DFT results

AgAlS2(101) on cubic LaAlO3(110) by r2SCAN+rVV10 with HSE06 band edges -> hole barrier from AgAlS2 into LaAlO3 1.86 eV, electron barrier from LaAlO3 into AgAlS2 0.18 eV
HfSn/GaN(000-1) interface by r2SCAN with HSE06 band edges (remark: this method failed its lab check) -> electron barrier height 0.86 eV, hole barrier height 2.29 eV
Ta with Os in solid solution (700 K) by r2SCAN meta-GGA -> Gibbs energy of GB segregation -0.171 eV, segregation energy at the most favorable site -0.063 eV, volume change per dissolved impurity atom -5.485 Å3
Ta(100)–1L SnS interface by r2SCAN+rVV10 with HSE06 band edges (remark: the sheet didn't stay whole; this method failed a lab check: a barrier's change between two contacts, against spectra) -> electron barrier height 0.95 eV, hole barrier height 1.188 eV
CuAl2(101) on Ca2Ge(100) by r2SCAN+rVV10 (remark: this method failed a lab check: work of separation) -> work of interfacial separation 1.36 J/m^2
Zr occupying the Ti site at the junction of C49 TiSi2(021) with Si(110), 2D concentration of 1.19×10¹⁴ atoms per cm² by HSE06 hybrid DFT (remark: the contact is strongly strained; an idealized interface; the same calculation in r2SCAN failed its lab check) -> E_rel vs. main interface site, Ti-substitutional, third layer of C49-TiSi2 0.00 eV, substitutional impurity energy on the Ti site in bulk C49-TiSi2, relative to the main interface site 0.63 eV
Ge/In0.375Ga0.625P on Ge(110) by HSE06 + spin-orbit coupling (remark: this method failed a lab check: barrier for electrons) -> electron barrier from Ge into In0.375Ga0.625P 0.252 eV
largely disordered Re3Ca/amorphous HfSiO4 interface by r2SCAN with HSE06 band edges (remark: a learned potential made the glass; doubtful) -> hole barrier height 4.882 eV
Ge in place of Si at the interface of NiSi(101) on Si(111), 0.97×10¹⁴ per cm² by r2SCAN meta-GGA (remark: an idealized interface; this method failed its lab check) -> ΔE_seg (bulk Si → interface) -0.03 eV, interfacial segregation energy relative to bulk NiSi -0.47 eV, dopant-induced shift of the electron Schottky barrier 0.00 eV
P6/mmm YSi2(11-20) on P-31c Ti6O(10-10) by r2SCAN+rVV10 -> work of interfacial separation 3.16 J/m^2, shortest distance across the interface 2.47 Å, ΔΦ (YSi2 relative to Ti6O) 0.67 eV
crystalline W3VN4/amorphous Al2O3 interface, interfacial oxygen 7 nm⁻² by r2SCAN meta-GGA (remark: a learned potential made the glass) -> vacuum work function of the separated metal slab 6.213 eV
TaSi2/Si(100) interface, with Al segregation by r2SCAN meta-GGA -> areal energy density of the interface 1.54 J/m^2